Simulation summary

| Crystal | System | Functional | Average DOS within approximately ±0.2 eV of the Fermi level [states/eV per atom] |
|---|---|---|---|
| HfPd2 | (110)-oriented film, about 10 Å thick, with Mg for the outermost Pd | GGA-PBE | 0.627 |